DFT results

BeCdSiO4 (space group I-4) | evGW0@r2SCAN | calculated VBM–CBM gap 5.8 eV
Sr2PdAg (space group P4/mmm) | SCAN | E_f -0.4 eV atom⁻¹